First-principles data

We ran LAK ΔSCF on r2SCAN geometries on a Ga atom (with a share of the trapped electrons; neighbours O at 1.87, 1.88 and 1.89 Å; nearest metal In at 2.70 Å; 1.62 Å from the defect) at an O vacancy (charge 0; the missing O was bonded to 2 In and 1 Ga; nearest metals Ga at 1.6 Å, In at 1.8 Å, In at 2.4 Å, Ga at 3.4 Å and In at 3.6 Å) in amorphous InGaZnO4 of low density (4.75 g/cm³) (remark: not checked against measurements; a learned potential made the glass) and found that its Ga 2p core-level binding energy shift relative to the Ga average in the defect-free film is -0.25 eV.